DFT results

formula & symmetry & case & method & remark & result \\
\hline
Cd$_2$SrBa$_3$Sb$_4$ & Cm & - & GGA-PBEsol & - & formation enthalpy -0.9 eV per atom \\
GaCoIrSc & F$\bar{4}$3m & - & r²SCAN & - & mean density of states in a window of roughly ±0.2 eV centred on E$_F$ 0.224 states/eV per atom; average Fermi velocity 3.089 10⁵ m/s \\
HfSc$_2$Al & P4/mmm & - & GGA-PBEsol & - & C$_{13}$ 71.75 GPa; C$_{33}$ 102.5 GPa; C$_{44}$ 86.92 GPa; intraband plasma frequency ω$_p$ (isotropic average) 3.711 eV; ħω_p,ab 3.971 eV; intraband plasma energy for polarisation parallel to the c axis 3.124 eV \\
Ti$_2$YN$_3$ & P$\bar{3}$m1 & - & GGA-PBEsol & - & C$_{33}$ 459.9 GPa; C$_{44}$ 187.7 GPa; Voigt-Reuss-Hill Poisson ratio ν$_{VRH}$ 0.228; polycrystalline longitudinal elastic wave velocity v$_l$ 8.891 km/s; polycrystalline transverse sound velocity 5.278 km/s; Debye characteristic temperature from elastic data 790.0 K \\
Nb$_2$WZr & Fm$\bar{3}$m & at the lattice parameters of ZrWMo$_2$ & HSE & - & mean density of states in a window of roughly ±0.2 eV centred on E$_F$ 1.025 states/eV per atom; average Fermi velocity 6.027 10⁵ m/s \\
Na$_2$GeBr$_2$Cl$_2$ & Cmmm & uniaxial [010] strain of +1% & r²SCAN & - & distance from Br to its farthest first-shell neighbor 3.003 angstrom; average Poisson strain -0.158 % \\
Ti4PtS5Se5 & P3m1 & - & HSE & - & theoretical electronic band gap 0.0 eV \\
AlNaPH & P6$_3$mc & - & MN15-L & - & theoretical electronic band gap 2.8 eV \\
Zr$_2$CuN & R$\bar{3}$m & - & r²SCAN & - & volume 15 Å³ per atom \\
Na$_2$H$_2$ClF$_3$ & Pm & (001) biaxial strain, ε = +1.5% & M11-L & - & theoretical electronic band gap 4.1 eV \\
L12 Ni$_3$Si & - & +6.75% shear, axes [110] and [001] & optB86b-vdW & - & mean density of states in a window of roughly ±0.2 eV centred on E$_F$ 0.562 states/eV per atom; average Fermi velocity 1.522 10⁵ m/s; E(ε) − E(0) 20.45 meV atom⁻¹; shear stress component 9.141 GPa \\
BaFeAsO6 & P312 & - & HSE & not the ground state & formation enthalpy -1.6 eV per atom \\
Ga$_7$P$_3$As$_3$Sb & R3m & +2.4% [0001] uniaxial strain, lateral dimensions fixed & r²SCAN & without LO-TO splitting & highest Γ-point phonon frequency 358 cm⁻¹ \\
Ru$_2$HfB$_2$ & I4/mmm & under 8 GPa & HSE & - & volume 12 Å³ per atom \\
HfV3CN2 & Imm2 & - & r²SCAN+SOC & - & volume 11 Å³ per atom \\
ZnMg$_5$O$_6$ & P$\bar{6}$m2 & (11$\bar{2}$0) biaxial strain, ε = +1% & DD-r²SCANH & - & theoretical electronic band gap 6.0 eV \\